DFT results

HSE06 run on polar orthorhombic hafnium oxide (space group Pca21, no. 29), C at the O position (C_O), charge +3, spin 1/2, on the O site with 4 Hf at a mean 2.18 Å, about C1 symmetry, nucleus: Hf with 6 O at 2.02 to 2.32 Å and 1 C at 2.25 Å, 2.25 Å from the atom with the most spin (remark: the electron may be partly the host's own; the isotropic part lacks core polarization) finished: isotropic ¹⁷⁷Hf hyperfine coupling a = 53.1 MHz, axial ¹⁷⁷Hf hyperfine coupling b (A∥ = a + 2b) = 11.0 MHz
HSE06 run on HfZrO4 (space group Pc), Ga on Hf's site, polar orthorhombic phase, Hf and Zr in alternate (001) planes, charge 0, spin 1/2, about C1 symmetry, nucleus: Hf with 7 O at 2.03 to 2.28 Å, 3.77 Å from the atom with the most spin (remark: a lower, rearranged state exists; the isotropic part lacks core polarization) finished: isotropic ¹⁷⁷Hf hyperfine coupling a = -2.83 MHz, axial ¹⁷⁷Hf hyperfine coupling b (A∥ = a + 2b) = 0.08 MHz